Calculated properties

| formula | case | theory | remark | result |
|---|---|---|---|---|
| amorphous gallium-zinc oxide (1:1 Ga:Zn) | Zn atom (with a share of the trapped electrons; neighbours O at 1.89 and 2.01 Å; nearest metal Ga at 2.32 Å; 2.31 Å from the defect) at interstitial H (charge -1; as a hydroxyl; nearest metals Zn at 2.3 Å, Zn at 2.4 Å, Ga at 2.6 Å, Zn at 2.9 Å and Ga at 2.9 Å) | HSE06 ΔSCF on r2SCAN geometries | not checked against measurements; a learned potential made the glass; metals trap two of the electrons; includes a lasting rearrangement of the glass; without the cell's charged background, about 0.2 eV higher per unit of positive charge | core-level Zn 2p binding-energy shift (relative to its element's mean in the defect-free film) 0.55 eV |
| low-density a-InGaZnO$_4$ model with ρ = 5.53 g·cm⁻³ | metal with a share of the trapped electrons at an O vacancy holding one H (charge -1; with two electrons trapped on metals) | HSE06 ΔSCF on r2SCAN geometries | not checked against measurements; a learned potential made the glass; without the cell's charged background, about 0.2 eV higher per unit of positive charge; some sites may ionize in a larger cell; some sites aren't minima in HSE06; some sites include a lasting rearrangement of the glass; most sites are probably less stable than at charge +1 | core-level Zn 2p binding-energy shift (relative to its element's mean in the defect-free film, mean over 12 sites where that is Zn) -0.02 eV; core-level Zn 2p binding-energy shift (relative to its element's mean in the defect-free film, lowest of 12 sites where that is Zn) -0.76 eV; core-level Zn 2p binding-energy shift (relative to its element's mean in the defect-free film, highest of 12 sites where that is Zn) 0.64 eV |
| amorphous indium-zinc oxide (1:5 In:Zn) | Zn atom (neighbours O at 1.94, 1.97, 1.97 and 1.99 Å; nearest metal Zn at 2.76 Å; 2.33 Å from the defect) at interstitial H (charge +1; as a hydroxyl; nearest metals Zn at 2.3 Å, Zn at 2.3 Å, Zn at 2.6 Å, Zn at 2.6 Å and Zn at 2.7 Å) | HSE06 ΔSCF on r2SCAN geometries | not checked against measurements; a learned potential made the glass; without the cell's charged background, about 0.2 eV higher per unit of positive charge | core-level Zn 2p binding-energy shift (relative to its element's mean in the defect-free film) -0.23 eV |
| amorphous In-Zn oxide (In:Zn = 1:2) | Zn atom (neighbours O at 1.92, 1.94, 1.98 and 2.05 Å; nearest metal Zn at 2.96 Å; 3.49 Å from the defect) at interstitial H (charge +1; as a hydroxyl; nearest metals Zn at 2.5 Å, In at 2.6 Å, Zn at 2.6 Å, Zn at 2.6 Å and In at 3.0 Å) | r2SCAN ΔSCF | not checked against measurements; a learned potential made the glass; includes a lasting rearrangement of the glass; without the cell's charged background, about 0.2 eV higher per unit of positive charge | core-level Zn 2p binding-energy shift (relative to its element's mean in the defect-free film) -0.22 eV |